Crystal, Space group, Case, Theory, Remark, Result
gaseous nHexNH2, -, name: hexylamine, binary-encounter-Bethe (BEB) theory on G0W0 levels//ωB97X-D3(BJ), not checked against measurements, electron energy at the peak of the ionization cross section 74 eV
the gas-phase protolysis ZrF4 + (CH3)2NNH2 → Zr(CH3N(CH3)NH)F3 + HF, -, -, PBE0-D3(BJ) on a saddle from the learned potential OrbMol-v2, not checked against measurements; DFT didn't confirm this saddle, transition-state electronic energy relative to the separated reactants (singlet path) 19.7 kJ/mol
C-type Dy2O3, -, "Mg_i defect, each chemical potential set to the energy per atom of the pure element", HSE06, a lower state may be missing; the guest's 4f shell is frozen; not checked against measurements, formation energy with Fermi level at valence band top (charge +2) -5.45 eV
non-crystalline In-Ga oxide of metal composition In:Ga = 1:2, -, "O atom (neighbours Ga at 1.83 Å (which has 4 O), Ga at 1.87 Å (5 O), In at 2.16 Å (6 O)), defect-free, melt-quenched sample 5, broadened by 1 eV, energy scale aligned to the experimental peak of ZnO", LAK with a full core hole on r2SCAN geometries, not checked against measurements; a learned potential made the glass, peak cross-section of the O K-edge absorption (1st of 2 peaks) 1.22 Mb; peak cross-section of the O K-edge absorption (2nd of 2 peaks) 0.62 Mb
MoF5 adsorbed on Si-terminated Mo3Si(110) precovered with 7.4 Cl per nm², -, periodic surface cell of 1.35 square nanometres, rev-vdW-DF2, "this method missed its lab check on clean surfaces; the layer rearranges into a higher form than its reference, and a lower one may exist; it may split as it lands", adsorption energy (negative if bound) -1.21 eV
ZrB2, "P6/mmm, No. 191", migration of the Sn interstitial, r2SCAN, not checked against measurements, "energy of the true interstitial above the lowest form, where it takes a host atom's site 4.48 eV"
MgAl2O4 spinel, Fd-3m, Y on Mg's site, DD-RSH-CAM, a lower state may be missing; the carriers may be the host's own; a further charge may be stable; this method missed its lab check, highest stable charge 1 e
an extra Ir atom in amorphous sp²-bonded BN, -, "charge -1, Fermi level at mid-gap, mean over cells' lowest sites", r2SCAN+rVV10 on r2SCAN geometries, not checked against measurements; the glass is a bond-switching model; the glass settled further in some cells, solution energy (against bulk Ir) 2.30 eV; solution energy (against a free Ir atom) -5.28 eV
Si2Cl6 adsorbed on Si-terminated CoSi2(111) precovered with 5.4 Co per nm², -, periodic surface cell of 1.12 square nanometres, r2SCAN+rVV10//rev-vdW-DF2, the same calculation in rev-vdW-DF2 missed its lab check on clean surfaces; may include the slab's own magnetism; it binds differently on the clean surface, change in adsorption energy from the clean surface (positive if weaker) -0.59 eV
AlN(0001) slab with three F adatoms per four first-layer Al atoms, -, "surface F atom (bonded to Al; level with the adsorbate-free surface's top heavy atom; F-Al 1.65 Å; one of 2 alike) beside reacted SiMe3Cl (split into C3H9Si (on F) and Cl (on Al)), surface concentration Γ = 1.00 nm⁻²", r2SCAN ΔSCF on r2SCAN+rVV10 geometries, "its lab check passed, but had no case like this; the slab has an unscreened polarization field; the slab's own field lowers the top's lines by roughly 0.55 eV against the substrate's; other products may be lower", "core-level F 1s binding energy (from the vacuum level of the adsorbate-free surface, calibrated to one measured line) 690.04 eV"
the reaction SiCl3I* → SiCl3* + I* on Si/Ti-terminated C54-TiSi2(131) (axes a < b < c), -, -, harmonic transition-state theory on optB88-vdW//rev-vdW-DF2, the same calculation in rev-vdW-DF2 missed its lab check on barriers; an adsorbate has partly split; it probably has a faster way to split, log10 of the forward rate constant in s⁻¹ (200 °C) 10.0; log10 of the forward rate constant in s⁻¹ (300 °C) 10.4; log10 of the forward rate constant in s⁻¹ (400 °C) 10.6
grain boundary diffusion of P along the Σ7 (321)[-111] symmetric tilt boundary in fcc Rh, -, -, r2SCAN, this method missed its lab check, energy of the substitutional P above the most stable state of P there 0.05 eV; energy of the pair of substitutional P and a vacancy on Rh sites above the most stable state of P there 0.78 eV; energy of the P interstitial or interstitialcy above the most stable state of P there 0.00 eV